When a polycrystalline fcc Ir interconnect line with no liner (trench twice as deep as wide, 295 K, diffuse (p = 0) walls, grain length equal to conductor width) is calculated with r²SCAN + a Boltzmann-Landauer line model (remark: not checked against measurements; some of the line model's inputs missed their lab checks; the comparison may favor copper; the functionals differ widely on the bulk resistivity), the ratio of its resistance to that of a Cu line with a 2 nm liner at 10 nm trench width is 0.620, the ratio of its resistance to that of a Cu line with a 2 nm liner at 20 nm trench width is 1.21 and the ratio of its resistance to that of a Cu line with a 2 nm liner at 50 nm trench width is 1.88.
When the reaction Si-O + H2O → Si-OH + H-O of one molecule with one Si-O bond in normal-density SiO2 continuous random network generated by bond switching (scission of a representative 1.62 Å bond, with 4 O around the attacked silicon and 2 Si subtending 157° at the leaving oxygen) is calculated with r²SCAN on r²SCAN+rVV10 geometries (remark: barely checked against measurements; the glass is a bond-switching model; probably about 0.2 eV too low, to judge by coupled cluster on molecules), the energy of the transition state with respect to the separated reactants (free molecule and glass) is 1.79 eV and the barrier to reaction from the molecule's energetically most favourable state beside the bond is 2.00 eV.
When La-substituted Pbca Hf0.5Zr0.5O2 (antipolar orthorhombic), La/(all cations) = 6.25%, compensating O vacancy site fraction = 1.56% (film constrained in plane to the (001) net of the polar phase, biaxially strained by +2%, own lowest-energy orientation, alloy modeled by one Hf15Zr15La2O63 SQS) is calculated with HSE06 on r²SCAN+rVV10 geometries (remark: not checked against measurements), the ΔE vs. polar Pca21 film is -6.8 meV per formula unit.
We ran r²SCAN+rVV10 on the reaction HCl(g) → Cl(surface) + 1/2 H2(g) on initially bare Si(100), with buckled dimers (p(2×2)), after adsorbing 10.2 Cl per nm² (1.18 nm² cell) (remark: this method missed its lab check on metals; a rebuilt layer, which a real surface needn't reach) and found that its coverage-averaged reaction energy, 0 → this coverage is -1.42 eV.
We ran ωB97M-V//ωB97X-D3(BJ) on the gas-phase dissociative electron attachment e⁻ + GaMe2(CH2Ph) → GaMe2⁻ + CH2Ph (remark: not checked against measurements) and found that its Eth (thermochemical, 0 K) is 1.76 eV.
When a Ga atom (bonded to 4 O; 3.28 Å from the defect) at interstitial H (charge +1; as a hydroxyl; nearest metals Zn at 2.3 Å, Ga at 2.4 Å, In at 2.5 Å, In at 2.8 Å and Zn at 3.0 Å) in melt-quenched amorphous InGaZnO4 (quench rate 3 K/ps) is calculated with r2SCAN (remark: such values missed their lab check; a learned potential made the glass; includes a lasting rearrangement of the glass), the ⁷¹Ga quadrupolar coupling constant C_Q is -14.0 MHz and the quadrupole asymmetry parameter η is 0.86.
When the reaction HCHO* → HCO* + H* on Rh(111) is calculated with harmonic transition-state theory on r²SCAN+rVV10//rev-vdW-DF2 (remark: the same calculation in rev-vdW-DF2 missed its lab check on barriers; the slab's lower magnetic state isn't used), the log10 k_fwd (s⁻¹) at 200 °C is 13.0, the log10 k_fwd (s⁻¹) at 300 °C is 13.1, the log10 k_fwd (s⁻¹) at 400 °C is 13.1, the log10 of the backward rate constant in site⁻¹ s⁻¹ at 300 °C and unit coverages is 6.7 and the log10 of the reaction probability per gas-surface collision at 300 °C is 0.0.
When polar orthorhombic (Pca21) Hf0.5Zr0.5O2 with Ba on 3.12% of the cation sites and compensating vacancies on 1.56% of the O sites ((111) film at -3% biaxial strain, one quasi-random Zr16Hf15BaO63 cell) is calculated with r²SCAN+rVV10, the average transverse effective charge Z*T of Ba is 2.89 e, the average transverse effective charge Z*T of Hf is 5.24 e, the average transverse effective charge Z*T of Zr is 5.31 e and the average transverse effective charge Z*T of O is -2.64 e.
We ran r²SCAN+rVV10 on one triplet O2 molecule in porous organosilicate glass (SiCOH) with a CH3:Si ratio of 2:3 (Si27C18O45H54 model) (energetically preferred site in one glass model, centered 2.89 Å from the nearest atom of the unperturbed network, closest approach O–H at 2.77 Å, guest at rest) (remark: the glass is a bond-switching model; the search can miss sites where the gas takes an electron or reacts) and found that its QTAIM charge of the molecule is -0.01 e, its spin population on the molecule normalised to that of the free molecule is 1, its molecular bond length is 1.225 Å, its maximum host-atom displacement is 0.08 Å and its glass deformation energy E_def is 0.00 eV.
When an O atom (bonded to 2 In, 1 Ga and 1 Zn; 2.88 Å from the defect) at interstitial H (charge +1; as a hydroxyl; nearest metals In at 2.5 Å, Ga at 2.7 Å, In at 2.7 Å, In at 2.8 Å and In at 3.1 Å) in amorphous phase of In-Ga-Zn-O with 2:1:1 cation stoichiometry is calculated with r2SCAN (remark: not checked against measurements; a learned potential made the glass; without the cell's charged background, about 0.2 eV higher per unit of positive charge; with the core hole its sign may differ), the initial-state O 1s core-level shift (CLS) from the mean O binding energy in the defect-free film is 0.48 eV and the initial-state contribution to the O 1s binding energy shift, referenced to the same atom with no defect present is 0.09 eV.
We ran r²SCAN with HSE06 band edges + a polaron self-interaction correction on a Ca dopant on a Si site in sinoite (disilicon dinitride oxide) (remark: such peaks were too low in GaN) and found that its peak photon energy emitted if electron capture by the -1 charge state is radiative is 2.53 eV.
When SrAu2 (No. 74) (r2SCAN-relaxed structure, a < b < c) is calculated with HSE06, the ρ₀λ product along a (constant mean free path approximation) is 15.7 ×10⁻¹⁶ Ω m², the resistivity–mean free path product for transport along b, constant-λ approximation is 26.4 ×10⁻¹⁶ Ω m², the c-axis ρ₀λ figure of merit in the constant-mean-free-path approximation is 17.6 ×10⁻¹⁶ Ω m² and the ρλ (constant λ, from direction-averaged σ) is 18.9 ×10⁻¹⁶ Ω m².
When the gas-phase dissociative ionization e⁻ + InMe(OSiMe3) → InMe⁺ + OSiMe3 + 2 e⁻ is calculated with r²SCAN-D4//ωB97X-D3(BJ) (remark: not checked against measurements), the Eth (thermochemical, 0 K) is 9.97 eV.
We ran LAK on r²SCAN geometries on an O atom (bonded to 2 In and 2 Zn at 2.01 to 2.23 Å) in amorphous InZnO_x (In/Zn = 1/2) (quenched, defect-free, sample ID 2) (remark: such values missed their lab check; a learned potential made the glass) and found that its C_Q (e²qQ/h) of ¹⁷O is 6.04 MHz.
We ran r2SCAN on a C dopant on an O site complexed with a N dopant on an O site in ordered Hf0.5Zr0.5O2 (No. 7) (polar orthorhombic phase, alternating Hf and Zr (001) planes, charge state +3, at the O site coordinated by 2 Hf (2.04–2.13 Å) and 1 Zr (2.17 Å) and the O site coordinated by 2 Hf (2.13–2.25 Å) and 2 Zr (2.13–2.26 Å)) (remark: such values missed their lab check, which had only other elements; the frozen core may make Hf's shifts 10 to 20% too large) and found that its ΔEB(Hf 4f) w.r.t. perfect bulk (initial-state approx., 1 atom, 2.0 Å from defect center) is 0.17 eV, its ΔEB(Hf 4f) w.r.t. perfect bulk (initial-state approx., 1 atom, 2.8 Å from defect center) is 0.58 eV and its ΔEB(Hf 4f) w.r.t. perfect bulk (initial-state approx., 1 atom, 3.3 Å from defect center) is 0.62 eV.
When the gas-phase DEA reaction CH2BrI + e⁻ → CHBrI + H⁻ is calculated with PBE0-D3(BJ)//ωB97X-D3(BJ) (remark: not checked against measurements), the Eth (thermochemical, 0 K) is 3.36 eV.